formula, case, functional, remark, result
the reaction Ru(chd)(CO)3* → Ru(cyclo[CH2CHCHCHCHCH])(CO)3* + H* on Ru(0001) precovered with 3.8 NH per nm², "1.59 nm² cell, chd: 1,3-cyclohexadiene", harmonic transition-state theory on optB88-vdW//rev-vdW-DF2, "the same calculation in rev-vdW-DF2 missed its lab check on clean surfaces' barriers; may be too fast, as any rise to the separated fragments isn't counted", base-10 logarithm of the forward reaction rate constant in s⁻¹ at 200 °C 7.6; base-10 logarithm of the forward reaction rate constant in s⁻¹ at 300 °C 8.7; base-10 logarithm of the forward reaction rate constant in s⁻¹ at 400 °C 9.5; log10 of the unblocked reaction probability per gas-surface encounter at 300 °C (no blocking by the layer) 0.0
the reaction MoCp(CO)2(NO)* → Mo(CO)2(NO)* + (Cp)* on Mo(321), -, harmonic transition-state theory on optB88-vdW//rev-vdW-DF2, "the same calculation in rev-vdW-DF2 missed its lab check on barriers; it probably has a faster way to split; only an estimate, as no saddle converged; further bonds break past the saddle", "base-10 logarithm of the forward reaction rate constant in s⁻¹ at 200 °C 1.4; base-10 logarithm of the forward reaction rate constant in s⁻¹ at 300 °C 3.8; base-10 logarithm of the forward reaction rate constant in s⁻¹ at 400 °C 5.5; log10 of the reverse rate coefficient in s⁻¹ per surface site at 300 °C, for unit coverages of the reacting species -2.9; log10 of the fraction of gas-phase collisions with the surface that lead to reaction at 300 °C 0.0"
SiH3CH3(a) → SiH2CH3(a) + H(a) step on the C49-TiSi2(021) slab terminated by Si (bulk cell with a < c < b), -, harmonic transition-state theory on rev-vdW-DF2, this method missed its lab check on barriers; DFT didn't follow the whole path, "base-10 logarithm of the forward reaction rate constant in s⁻¹ at 200 °C 11.8; base-10 logarithm of the forward reaction rate constant in s⁻¹ at 300 °C 11.8; base-10 logarithm of the forward reaction rate constant in s⁻¹ at 400 °C 11.8; log10 of the reverse rate coefficient in s⁻¹ per surface site at 300 °C, for unit coverages of the reacting species 2.7; log10 of the fraction of gas-phase collisions with the surface that lead to reaction at 300 °C -1.1"
the reaction Rh(cyclo[CH2CH2CHCHCH2CHCHCH])(Cp)* → Rh(Cp)* + cyclo[CH2CH2CHCHCH2CHCHCH]* on Rh(211), -, harmonic transition-state theory on r2SCAN+rVV10//rev-vdW-DF2, "the same calculation in rev-vdW-DF2 missed its lab check on barriers; the barrier may be far too high, as the path may not begin at the reactant's lowest pose; the slab's lower magnetic state isn't used", "base-10 logarithm of the forward reaction rate constant in s⁻¹ at 200 °C 4.1; base-10 logarithm of the forward reaction rate constant in s⁻¹ at 300 °C 5.8; base-10 logarithm of the forward reaction rate constant in s⁻¹ at 400 °C 7.0; log10 of the reverse rate coefficient in s⁻¹ per surface site at 300 °C, for unit coverages of the reacting species -1.2"
reaction Ir(MeCp)* → Ir* + (MeCp)* on Ir(111), -, harmonic transition-state theory on optB88-vdW//rev-vdW-DF2, the same calculation in rev-vdW-DF2 missed its lab check on barriers; DFT didn't follow the whole path, "base-10 logarithm of the forward reaction rate constant in s⁻¹ at 200 °C -2.7; base-10 logarithm of the forward reaction rate constant in s⁻¹ at 300 °C -0.4; base-10 logarithm of the forward reaction rate constant in s⁻¹ at 400 °C 1.2; log10 of the reverse rate coefficient in s⁻¹ per surface site at 300 °C, for unit coverages of the reacting species 7.8"
Mo(NH2)Br2* → Mo(NH)Br2* + H* on the Mo/N-terminated β-Mo2N(001) surface, -, harmonic transition-state theory on RPBE//rev-vdW-DF2, -, "base-10 logarithm of the forward reaction rate constant in s⁻¹ at 200 °C 1.8; base-10 logarithm of the forward reaction rate constant in s⁻¹ at 300 °C 3.9; base-10 logarithm of the forward reaction rate constant in s⁻¹ at 400 °C 5.3; log10 of the reverse rate coefficient in s⁻¹ per surface site at 300 °C, for unit coverages of the reacting species 2.5"
*AlH2I → *AlHI + *H on Al3Ti(110) (Al-terminated), -, harmonic transition-state theory on RPBE//rev-vdW-DF2, -, "base-10 logarithm of the forward reaction rate constant in s⁻¹ at 200 °C 9.7; base-10 logarithm of the forward reaction rate constant in s⁻¹ at 300 °C 10.4; base-10 logarithm of the forward reaction rate constant in s⁻¹ at 400 °C 10.9; log10 of the reverse rate coefficient in s⁻¹ per surface site at 300 °C, for unit coverages of the reacting species 10.9; log10 of the fraction of gas-phase collisions with the surface that lead to reaction at 300 °C 0.0"
reaction MoOCl4* + SiH3* → MoOCl3* + SiH3Cl* on Mo/Si-terminated tetragonal MoSi2(110), -, harmonic transition-state theory on r2SCAN+rVV10//rev-vdW-DF2, "the same calculation in rev-vdW-DF2 missed its lab check on barriers; the barrier may be too low, as DFT didn't follow the whole path", "log10(kf/s⁻¹) at 200 °C, per site at unit coverages 9.7; log10(kf/s⁻¹) at 300 °C, per site at unit coverages 10.2; log10(kf/s⁻¹) at 400 °C, per site at unit coverages 10.6; log10 of the reverse rate coefficient in s⁻¹ per surface site at 300 °C, for unit coverages of the reacting species 4.3"
*CH3OH → *CH3O + *H on CoSi2(111) (Si-terminated), -, harmonic transition-state theory on optB88-vdW//rev-vdW-DF2, the same calculation in rev-vdW-DF2 missed its lab check on barriers, "base-10 logarithm of the forward reaction rate constant in s⁻¹ at 200 °C 10.6; base-10 logarithm of the forward reaction rate constant in s⁻¹ at 300 °C 10.9; base-10 logarithm of the forward reaction rate constant in s⁻¹ at 400 °C 11.1; log10 of the reverse rate coefficient in s⁻¹ per surface site at 300 °C, for unit coverages of the reacting species 3.9; log10 of the fraction of gas-phase collisions with the surface that lead to reaction at 300 °C -0.8"
decomposition of surface-bound CHCHCCHO to surface-bound CHCHCCH and oxygen adatom on Cu(111), -, harmonic transition-state theory on r2SCAN+rVV10//rev-vdW-DF2, the same calculation in rev-vdW-DF2 missed its lab check on barriers, "base-10 logarithm of the forward reaction rate constant in s⁻¹ at 200 °C -7.7; base-10 logarithm of the forward reaction rate constant in s⁻¹ at 300 °C -4.0; base-10 logarithm of the forward reaction rate constant in s⁻¹ at 400 °C -1.5; log10 of the reverse rate coefficient in s⁻¹ per surface site at 300 °C, for unit coverages of the reacting species 1.5"
RuCl2(CO)3(a) + Al(a) → RuCl(CO)3(a) + AlCl(a) on RuAl(100) (Al-terminated), -, harmonic transition-state theory on optB88-vdW//rev-vdW-DF2, the same calculation in rev-vdW-DF2 missed its lab check on barriers; a lower minimum lies just before the saddle, "log10(kf/s⁻¹) at 200 °C, per site at unit coverages 13.0; log10(kf/s⁻¹) at 300 °C, per site at unit coverages 13.1; log10(kf/s⁻¹) at 400 °C, per site at unit coverages 13.1"
breakdown of CH2C(C)CH2 already adsorbed on Al-terminated θ-CuAl2(001) into co-products CH2CC* and CH2*, -, harmonic transition-state theory on optB88-vdW//rev-vdW-DF2, the same calculation in rev-vdW-DF2 missed its lab check on barriers; the surface itself rearranges, "base-10 logarithm of the forward reaction rate constant in s⁻¹ at 200 °C -3.2; base-10 logarithm of the forward reaction rate constant in s⁻¹ at 300 °C -0.2; base-10 logarithm of the forward reaction rate constant in s⁻¹ at 400 °C 1.8; log10 of the reverse rate coefficient in s⁻¹ per surface site at 300 °C, for unit coverages of the reacting species -0.8"
surface reaction CH2NC_ads → CH2_ads + CN_ads over W(110), -, harmonic transition-state theory on rev-vdW-DF2, this method missed its lab check on barriers, "base-10 logarithm of the forward reaction rate constant in s⁻¹ at 200 °C 8.0; base-10 logarithm of the forward reaction rate constant in s⁻¹ at 300 °C 8.9; base-10 logarithm of the forward reaction rate constant in s⁻¹ at 400 °C 9.6; log10 of the reverse rate coefficient in s⁻¹ per surface site at 300 °C, for unit coverages of the reacting species -4.8"
the reaction Al(N(CH3)2)2Br* → Al(N(CH3)2)Br* + N(CH3)2* on Al-terminated Al3Ta(110), -, harmonic transition-state theory on RPBE//rev-vdW-DF2, -, "base-10 logarithm of the forward reaction rate constant in s⁻¹ at 200 °C 3.4; base-10 logarithm of the forward reaction rate constant in s⁻¹ at 300 °C 5.1; base-10 logarithm of the forward reaction rate constant in s⁻¹ at 400 °C 6.3; log10 of the reverse rate coefficient in s⁻¹ per surface site at 300 °C, for unit coverages of the reacting species 5.4; log10 of the fraction of gas-phase collisions with the surface that lead to reaction at 300 °C -1.8"
*SiBrN(CH3)2 → *SiN(CH3)2 + *Br on Mo3Si(110) (Si-terminated), -, harmonic transition-state theory on rev-vdW-DF2, this method missed its lab check on barriers, "base-10 logarithm of the forward reaction rate constant in s⁻¹ at 200 °C 9.9; base-10 logarithm of the forward reaction rate constant in s⁻¹ at 300 °C 10.8; base-10 logarithm of the forward reaction rate constant in s⁻¹ at 400 °C 11.3; log10 of the reverse rate coefficient in s⁻¹ per surface site at 300 °C, for unit coverages of the reacting species 11.3"
the reaction Ti(NH3)CpCl3* → Ti(HCl)(NH2)CpCl2* on N/Ti-terminated TiN(100), -, harmonic transition-state theory on rev-vdW-DF2, "this method missed its lab check on barriers; probably too high; only an estimate, as no saddle converged", base-10 logarithm of the forward reaction rate constant in s⁻¹ at 200 °C -14.5; base-10 logarithm of the forward reaction rate constant in s⁻¹ at 300 °C -9.2; base-10 logarithm of the forward reaction rate constant in s⁻¹ at 400 °C -5.5; log10 kr (s⁻¹) for the reverse reaction at 300 °C -0.4